Simulation summary

We ran DFT (LDA) on the (11-20) GaAlNP surface [P3m1] (t_film = 3.5 Å) and found that its electron affinity (EA) is 3.39 eV.

We ran HSE06@PBE on a sheet of SnGeSb4Te8 [C2/m] (2 layers) and found that its electron affinity (EA) is 4.07 eV.

We ran HSE06@PBE on a free-standing 2D crystal of SiS₂ [P4₂/nmc] (2 monolayers) and found that its electron affinity (EA) is 3.56 eV.

We ran DFT-PBEsol on a free-standing 2D crystal of SnGeH (Br substituted for the outermost H atoms) (remark: doubtful: the k-points may have missed a band edge, or a crossing of bands) and found that its electron affinity (EA) is 5.75 eV.

When the (110) PbSnTe₂ surface [P4/mmm] (t_film = 9.5 Å) is calculated with DFT-r2SCAN, the electron affinity (EA) is 3.75 eV.

When the (001) K₂MgH₂F₂ surface [I4/mmm] (t_film = 6.6 Å) is calculated with HSE06@PBE, the electron affinity (EA) is 0.73 eV.

When the (010) orthorhombic BaCl₂ surface [Pnma] (t_film = 9.4 Å) is calculated with DFT-PBE, the electron affinity (EA) is 1.80 eV.

We ran DFT (LDA) on the (110) zinc-blende SiGe surface [F-43m] (d_slab = 9.9 Å, hydrogen termination) and found that its electron affinity (EA) is 3.24 eV.

When the (100) Be₂Cd₃S₄Te surface [I-4m2] (t_film = 3.9 Å) is calculated with DFT-PBEsol, the electron affinity (EA) is 3.14 eV.

When a (10-10) film of GaAl5N6 (about 9 Å thick ({11-20} on the underlying hexagonal axes), with Sc for the outermost Al) is calculated with DFT-PBEsol, the electron affinity (EA) is 1.74 eV.

We ran DFT-PBEsol on a free-standing 2D crystal of HfZrSe₂S₂ and found that its electron affinity (EA) is 5.35 eV.

We ran DFT-HSE06 on a free-standing 2D crystal of Bi₂Te₂Se and found that its electron affinity (EA) is 4.42 eV.